First-principles data

trigonal AgScTe2 (space group P-3m1); evGW@r2SCAN; calculated minimum direct band gap: 2.132 eV
tetragonal Al4FePd3 (space group P4/mmm); r2SCAN; density: 7.439 g/cm3; mean nearest-neighbour (NN) spacing: 2.573 Å; lattice parameter along the a axis: 2.962 Å; c-axis length: 12.29 Å; average Pd-site bond length (8 nearest neighbors): 2.641 Å
tetragonal F8InLi5 (space group I-4m2); r2SCAN; ΔE_f: -3.03 eV per atom
trigonal ScYZr (space group P3m1); LDA; DOS near E_F (about ±0.2 eV): 1.287 states/eV per atom; average v_F: 2.499 10⁵ m/s